LuBiSc2O6 in R32; PBE; formation energy from the elements: -2.83 eV/atom
BC8 Si; MACE-MPA-0 (machine-learned potential); VRH shear modulus G: 49.99 GPa; Hill Young's modulus E_H: 120.1 GPa; ΔE vs. the cubic diamond phase: 139.6 meV atom⁻¹; Poisson's ratio ν_H in the Hill approximation: 0.201; calculated Vickers hardness (empirical relation): 7.549 GPa; v_L (polycrystal): 7.260 km s⁻¹; vs measured: Si (Fd-3m): shear modulus 68.1 GPa (isotropic-solid value), Vickers hardness 11.7 GPa (175 g load), longitudinal speed of sound 9.04 km/s; Si (diamond cubic, Fd-3m): Poisson's ratio 0.28 (300 K, (100) orientation); Si (phase not stated): Young's modulus 164 GPa (polycrystal, indentation modulus, as-grown fluidized-bed granules, nanoindentation)
spinel HgCr2S4; LAK; mean atomic volume: 20.4 Å³/atom
TaSnS2Se2, sheet, +1.6% biaxial strain in its plane; revPBE; DOS near E_F (about ±0.2 eV): 0.378 states/eV per atom
rock salt ZrC; PBE; DOS near E_F (about ±0.2 eV): 0.153 states/eV per atom; average band velocity magnitude at E_F: 5.576 10⁵ m/s
HfSn2SiO8 in Pmmm, biaxial ε_∥ = +2%, (001) plane; PBEsol; hole effective mass m_h* harmonically averaged over directions: 1.986 m_0; strain energy: 15.40 meV atom⁻¹; average in-plane stress (tensile positive): 10.89 GPa
NbAl5 in P6322, +1.6% uniaxial strain along [0001]; PBE (remark: doubtful: the average over energy may be far from the value at the Fermi level itself, and can even change the other way); DOS near E_F (about ±0.4 eV): 0.509 states/eV per atom
In3Cu3Sb2 in Pmm2; LDA; calculated energy gap: 0.00 eV
PtS2 in P-3m1, biaxial ε_∥ = +0.8%, (0001) plane; GFN1-xTB (tight binding); strain energy: 0.347 meV atom⁻¹; average in-plane stress (tensile positive): 0.336 GPa
CoAgSn2 in P-3m1; r2SCAN (remark: doubtful: it includes the strain energy of another functional's geometry); formation energy from the elements: 0.11 eV/atom
wurtzite ZnS, input structure: wurtzite (B4); HSE06@PBE; calculated energy gap: 3.21 eV; vs measured: band gap 3.91 eV (2H, 2 K, gap at Gamma)
PtNi2 in Cmcm; PBE (remark: doubtful: it includes the strain energy of another functional's geometry); formation energy from the elements: -0.02 eV/atom